{"compound": "Na2MgHgF6", "space_group": "R3", "system": "R3-type order, 77% pairs of dissimilar atoms", "method": "vdW-DF", "remark": "doubtful", "hole mass (harmonic mean over directions) [m_e]": 5.023}
{"compound": "ScHfTaO6", "space_group": "P-31c", "method": "HLE17", "hole mass (harmonic mean over directions) [m_e]": 1.345}
{"compound": "MgBe2Zn2S5", "space_group": "R3m", "system": "-1% biaxial strain parallel to (10-10)", "method": "r2SCAN meta-GGA", "hole mass (harmonic mean over directions) [m_e]": 0.592, "energy relative to the unstrained cell [meV/atom]": 1.837, "mean in-plane stress, positive in tension [GPa]": -1.576}
{"compound": "CH3SiNO", "space_group": "Pnma", "system": "same cell size and shape as CH3GeNO", "method": "r2SCAN+rVV10", "hole mass (harmonic mean over directions) [m_e]": 2.855}
{"compound": "Ta2Ni2AlIn", "space_group": "P-4m2", "method": "r2SCAN+rVV10", "remark": "doubtful", "hole mass (harmonic mean over directions) [m_e]": 0.164}
{"compound": "ZnIn4P4Se", "space_group": "R3m", "method": "r2SCAN meta-GGA", "hole mass (harmonic mean over directions) [m_e]": 0.214}
{"compound": "Cs4Ag2PAs", "space_group": "Amm2", "system": "+1.6% biaxial strain parallel to (100)", "method": "GGA-PBEsol", "hole mass (harmonic mean over directions) [m_e]": 1.028, "energy relative to the unstrained cell [meV/atom]": 1.713, "mean in-plane stress, positive in tension [GPa]": 0.516}
{"compound": "Ca2SnSiP4", "space_group": "I-4", "method": "r2SCAN meta-GGA", "hole mass (harmonic mean over directions) [m_e]": 0.470}
{"compound": "ordered AlP0.4Sb0.6", "space_group": "Imm2", "method": "r2SCAN meta-GGA", "hole mass (harmonic mean over directions) [m_e]": 0.293}
{"compound": "ordered AlP0.2Sb0.8", "space_group": "R3m", "system": "+1.5% biaxial strain parallel to (0001)", "method": "GGA-PBEsol", "remark": "doubtful: the gap is so narrow that the bands may be inverted", "hole mass (harmonic mean over directions) [m_e]": 0.183}
{"compound": "MgTiSi2O7", "space_group": "C2", "method": "r2SCAN meta-GGA", "remark": "doubtful", "hole mass (harmonic mean over directions) [m_e]": 2.145}
{"compound": "CO2 (carbon dioxide)", "space_group": "P4_2/mnm", "system": "pressurized to 8 GPa", "method": "MVS", "remark": "doubtful", "hole mass (harmonic mean over directions) [m_e]": 1.957}